[r²SCAN] SrPb3 (No. 221): lattice constant a = 5.015 Å, density = 9.339 g/cm³, mean distance to the nearest neighbour = 3.546 Å, mean distance from Sr to its 12 nearest neighbours = 3.546 Å
[r²SCAN] Fe6PtNi (P-6m2): lattice constant a = 5.128 Å, lattice constant c = 4.417 Å, density = 9.720 g/cm³, mean distance to the nearest neighbour = 2.539 Å, mean distance from Fe to its 12 nearest neighbours = 2.613 Å
[rev-vdW-DF2] Mo2SSeTe2 (No. 156), Fe dopant on a Mo site (Fe_{Mo}) (next to 3 S and 3 Te), 1 in every 8 substituted: lattice constant a = 3.387 Å, lattice constant c = 13.20 Å, mean distance from the doped site to its 6 nearest neighbours = 2.513 Å, change in volume per atom = -0.356 %
[GGA-PBE] zinc silicon nitride (No. 160): lattice constant a = 3.083 Å, lattice constant c = 15.67 Å, density = 4.690 g/cm³, mean distance to the nearest neighbour = 1.789 Å, shortest distance between two atoms = 1.657 Å